Calculated properties

Crystal & Case & Method & Remark & Result \\
\hline
OH-terminated amorphous InGaZnO4 (6.9 OH nm⁻²) & Cl atom (in Cl4Ta; bonded to Ta; accepting an H bond from O; one of 2 alike) of reacted TaCl5 (split into Cl4Ta (on In and O) and Cl (on Ga)), coverage 0.86 × 10¹⁴ cm⁻² & r2SCAN ΔSCF on r2SCAN+rVV10 geometries & its lab check passed, but had no case like this; one small patch, and a learned potential made the glass; the surface is metastable, as it has a lower form; other products may be lower & Cl 2p3/2 XPS peak position on a binding-energy scale zeroed at the adsorbate-free surface's vacuum level and calibrated with one measured line 203.53 eV \\
fluorinated wurtzite ZnO(10-10), with 11.9 F per nm² & Cl atom (in Cl3Hf; bonded to Hf, and to Zn of the surface) of reacted HfCl4 (split into Cl3Hf (on F, O and Zn) and Cl (on Zn)), coverage 0.75 × 10¹⁴ cm⁻² & HSE06 ΔSCF on r2SCAN+rVV10 geometries & its lab check passed, but had no case like this; the surface is metastable, as it has a lower form; other products may be lower & Cl 2p3/2 XPS peak position on a binding-energy scale zeroed at the adsorbate-free surface's vacuum level and calibrated with one measured line 206.01 eV \\
bare NiSi (010) substrate (Pnma axes, b < a, c) & Cl atom (bonded to Sn, and to Si of the surface; one of 2 alike) of intact adsorbed SnCl4, coverage 0.89 × 10¹⁴ cm⁻² & RPBE ΔSCF on r2SCAN+rVV10 geometries & its lab check passed, but had no case like this; the thin slab distorts; the surface is metastable, as it has a lower form; partly dissociated, with a bond stretched by over 18%; at best metastable, as a reacted form is lower & Cl 2p3/2 core-electron binding energy (CEBE) from EF on a scale anchored to one measured line 199.00 eV \\
clean (0001) surface of ruthenium & Cl atom (in ClTi; bonded to Ti) of the adsorbed product of the step TiCl2* → TiCl* + Cl* (earlier: TiCl4 dissociates at its bond to Cl, then the fragment gives Cl to the face), coverage 0.99 × 10¹⁴ cm⁻² & r2SCAN ΔSCF on r2SCAN+rVV10 geometries & its lab check passed, but had no case like this; the product may have lower forms; a charge-transfer final state, so the main line may lie higher & Cl 2p3/2 core-electron binding energy (CEBE) from EF on a scale anchored to one measured line 197.92 eV \\
Ir(111) surface with a 1/4 ML (2×2) oxygen overlayer in fcc hollow sites & Cl atom (bonded to W; Cl-W 2.31 Å) of intact adsorbed WCl5, coverage 0.98 × 10¹⁴ cm⁻² & r2SCAN ΔSCF on r2SCAN+rVV10 geometries & its lab check passed, but had no case like this; a bond of the surface opens & Cl 2p3/2 core-electron binding energy (CEBE) from EF on a scale anchored to one measured line 197.79 eV \\
clean (111) surface of aluminum & Cl atom (bonded to Al of the surface) of reacted HCl (split into Cl (on Al) and H (on Al)), coverage 0.91 × 10¹⁴ cm⁻² & RPBE ΔSCF on r2SCAN+rVV10 geometries & its lab check passed, but had no case like this; other products may be lower & Cl 2p3/2 core-electron binding energy (CEBE) from EF on a scale anchored to one measured line 198.12 eV \\
O-covered Mo(110) (0.50 ML, threefold sites, 2×1) & Cl atom (bonded to 3 Mo of the surface) of reacted SiCl4 (split into Cl3Si (on O) and Cl (on Mo)), coverage 0.89 × 10¹⁴ cm⁻² & r2SCAN ΔSCF on r2SCAN+rVV10 geometries & its lab check passed, but had no case like this; other products may be lower & Cl 2p3/2 core-electron binding energy (CEBE) from EF on a scale anchored to one measured line 199.09 eV \\
amorphous SiO2 on amorphous InGaZnO4 & added Cl atom (bonded to 1 Si at 2.14 Å and 1 Ga at 2.57 Å with an angle of 112°; 0.6 Å into the amorphous InGaZnO4 from the interface) at an O vacancy with added Cl (charge +1; 0.6 Å into the amorphous InGaZnO4 from the interface) in a stack & PBEsol ΔSCF on HSE06 geometries & atoms' shifts narrowly missed their lab check; one small model of the interface; includes a wider rearrangement of the stack & Cl 2p3/2 BE vs. amorphous InGaZnO4 VBM (calibrated to one measured line) 198.18 eV \\
bare α-Al2O3(0001) & Cl atom (bonded to Si, and to Al of the surface) of intact adsorbed SiMe3Cl, coverage 0.73 per nm² & HSE06 ΔSCF on r2SCAN+rVV10 geometries & its lab check passed, but had no case like this; at best metastable, as a reacted form is lower & Cl 2p3/2 XPS peak position on a binding-energy scale zeroed at the adsorbate-free surface's vacuum level and calibrated with one measured line 205.96 eV \\
bare RuAl(110) surface & Cl atom (bonded to Sn, and to Ru of the surface; Cl-Sn 2.78 Å, Cl-surface Ru 2.40 Å) of intact adsorbed SnCl4, coverage 1.00 × 10¹⁴ cm⁻² & RPBE ΔSCF on r2SCAN+rVV10 geometries & its lab check passed, but had no case like this; partly dissociated, with a bond stretched by over 18%; at best metastable, as a reacted form is lower & Cl 2p3/2 core-electron binding energy (CEBE) from EF on a scale anchored to one measured line 197.68 eV \\
β-Si3N4(0001) (6.0 NH2/nm², 6.0 NH/nm²) & Cl atom (in ClH7HfN3Si; bonded to Si; accepting an H bond from N) of the adsorbed product of the step Hf-N-H* + SiH2Cl2 → Hf-N-SiH2Cl* + HCl (earlier: HfCl4 binds at N-H and loses Cl as HCl, then NH3 replaces the grafted group's Cl with NH2, releasing HCl (three times)), coverage 0.67 × 10¹⁴ cm⁻² & HSE06 ΔSCF on r2SCAN+rVV10 geometries & its lab check passed, but had no case like this; the product may have lower forms & Cl 2p3/2 XPS peak position on a binding-energy scale zeroed at the adsorbate-free surface's vacuum level and calibrated with one measured line 200.91 eV \\
clean (110) surface of tungsten & Cl atom (in Cl3W; bonded to W) of reacted WCl5 (split into Cl3W (on W) and 2 × Cl (on W)), coverage 0.88 × 10¹⁴ cm⁻² & PBEsol ΔSCF on r2SCAN+rVV10 geometries & its lab check passed, but had no case like this; other products may be lower & Cl 2p3/2 core-electron binding energy (CEBE) from EF on a scale anchored to one measured line 197.92 eV \\
bare GaN(10-10) surface & Cl atom (in Cl3Hf; bonded to Hf) of the adsorbed product of the step HfCl4 → HfCl3* + Cl*, coverage 1.01 × 10¹⁴ cm⁻² & PBEsol ΔSCF on r2SCAN+rVV10 geometries & its lab check passed, but had no case like this; the product may have lower forms & Cl 2p3/2 XPS peak position on a binding-energy scale zeroed at the adsorbate-free surface's vacuum level and calibrated with one measured line 204.31 eV \\
gaseous dichlorobis(cyclopentadienyl)zirconium (ZrCp2Cl2) & Cl atom (bonded to Zr; one of 2 alike), isolated molecule & PBEsol ΔSCF on r2SCAN+rVV10 geometries & its lab check passed, but lacked some of these elements & Cl 2p3/2 BE (vs. E_vac, one-point calibration to experiment) 204.18 eV; Cl 2p3/2 core-level shift (CLS) from the line of Cl bound to H in gas-phase HCl -3.21 eV \\
hydroxylated MgO(111), with 13.1 bridging OH per nm² & Cl atom (in ClMoO2; bonded to Mo; accepting an H bond from O) of the adsorbed product of the step O-H* + MoO2Cl2 → O-MoO2Cl* + HCl, coverage 1.09 per nm² & PBEsol ΔSCF on r2SCAN+rVV10 geometries & its lab check passed, but had no case like this; the product may have lower forms & Cl 2p3/2 XPS peak position on a binding-energy scale zeroed at the adsorbate-free surface's vacuum level and calibrated with one measured line 201.46 eV \\
hydroxylated α-cristobalite SiO2(101) (single silanols, 4.9 OH/nm²) & Cl atom (in Cl2Si; bonded to Si; one of 2 alike) of the adsorbed product of the step O-Si(nPr)Cl2* + H → O-SiCl2* + C3H8 (earlier: Si(nPr)Cl3 binds at O-H and loses Cl as HCl), coverage 0.61 × 10¹⁴ cm⁻² & r2SCAN ΔSCF on r2SCAN+rVV10 geometries & its lab check passed, but had no case like this; the product may have lower forms & Cl 2p3/2 XPS peak position on a binding-energy scale zeroed at the adsorbate-free surface's vacuum level and calibrated with one measured line 205.78 eV \\
clean (0001) surface of cobalt & Cl atom (bonded to 3 Co of the surface; one of 2 alike) of the adsorbed product of the step MoCl4* → MoCl3* + Cl* (earlier: MoCl5 dissociates at its bond to Cl), coverage 1.19 × 10¹⁴ cm⁻² & PBEsol ΔSCF on r2SCAN+rVV10 geometries & its lab check passed, but had no case like this; the product may have lower forms & Cl 2p3/2 core-electron binding energy (CEBE) from EF on a scale anchored to one measured line 198.65 eV \\
hydroxylated monoclinic HfO2(-111), with 2.3 terminal OH and 2.3 bridging OH per nm² & Cl atom (in Cl5Si2; bonded to Si; one of 3 alike) of the adsorbed product of the step O-H* + Si2Cl6 → O-Si(SiCl3)Cl2* + HCl (SiCl3 = trichlorosilyl), coverage 0.76 per nm² & PBEsol ΔSCF on r2SCAN+rVV10 geometries & its lab check passed, but had no case like this; the product may have lower forms & Cl 2p3/2 XPS peak position on a binding-energy scale zeroed at the adsorbate-free surface's vacuum level and calibrated with one measured line 204.31 eV \\
clean (001) face of TiSi2 in the C54 structure & Cl atom (bonded to Ti of the surface; one of 3 alike) of reacted Si2Cl6 (split into Cl2Si2 (on Si and Ti), 3 × Cl (on Ti) and Cl (on Si and Ti)), coverage 0.64 × 10¹⁴ cm⁻² & RPBE ΔSCF on r2SCAN+rVV10 geometries & its lab check passed, but had no case like this; the thin slab distorts; the surface is metastable, as it has a lower form; other products may be lower & Cl 2p3/2 core-electron binding energy (CEBE) from EF on a scale anchored to one measured line 197.79 eV \\
hydroxylated β-Ga2O3(010) (5.8 terminal OH/nm², 5.8 bridging OH/nm²) & Cl atom (in Cl3Hf; bonded to Hf; accepting an H bond from O) of the adsorbed product of the step O-H* + HfCl4 → O-HfCl3* + HCl, coverage 0.73 × 10¹⁴ cm⁻² & PBEsol ΔSCF on r2SCAN+rVV10 geometries & its lab check passed, but had no case like this; the product may have lower forms & Cl 2p3/2 XPS peak position on a binding-energy scale zeroed at the adsorbate-free surface's vacuum level and calibrated with one measured line 204.13 eV \\
silicon (100) surface in the 2×1 reconstruction with one hydrogen atom bonded to each dimer atom & Cl atom (bonded to Ga; one of 3 alike) of intact adsorbed GaCl3, coverage 0.85 × 10¹⁴ cm⁻² & PBEsol ΔSCF on r2SCAN+rVV10 geometries & its lab check passed, but had no case like this; at best metastable, as a reacted form is lower & Cl 2p3/2 XPS peak position on a binding-energy scale zeroed at the adsorbate-free surface's vacuum level and calibrated with one measured line 203.78 eV \\
clean h-La2O3(0001) surface & Cl atom (in Cl3Hf; bonded to Hf, and to La of the surface) of the adsorbed product of the step HfCl4 → HfCl3* + Cl*, coverage 0.83 × 10¹⁴ cm⁻² & PBEsol ΔSCF on r2SCAN+rVV10 geometries & its lab check passed, but had no case like this; the product may have lower forms; a little less sure, as it converged slowly & Cl 2p3/2 XPS peak position on a binding-energy scale zeroed at the adsorbate-free surface's vacuum level and calibrated with one measured line 203.39 eV \\
bare NiAl(110) & Cl atom (bonded to Si) of intact adsorbed SiH3Cl, coverage 1.08 per nm² & r2SCAN ΔSCF on r2SCAN+rVV10 geometries & its lab check passed, but had no case like this; partly dissociated, with a bond stretched by over 18%; at best metastable, as a reacted form is lower & Cl 2p3/2 core-electron binding energy (CEBE) from EF on a scale anchored to one measured line 199.03 eV \\
clean (111) surface of copper & Cl atom (bonded to Ga) of intact adsorbed GaCl, coverage 1.14 × 10¹⁴ cm⁻² & RPBE ΔSCF on r2SCAN+rVV10 geometries & its lab check passed, but had no case like this & Cl 2p3/2 core-electron binding energy (CEBE) from EF on a scale anchored to one measured line 198.61 eV \\